Simulation summary

With r2SCAN ΔSCF on r2SCAN+rVV10 geometries, we obtain for an O atom (bonded to H and C, and to Zn of the surface; donating an H bond to O) of intact adsorbed MeOH on clean wurtzite ZnO(10-10) (θ = 0.75 nm⁻²) an EB(O 1s) (adsorbate-free surface E_vac = 0, calibrated to one experimental line) of 538.07 eV, an O 1s binding energy shift relative to the substrate peak of 2.61 eV, an O 1s core-level shift excluding final-state screening, relative to the same line of the substrate of 1.02 eV and a final-state contribution to the O 1s core-level shift relative to the substrate peak of 1.59 eV.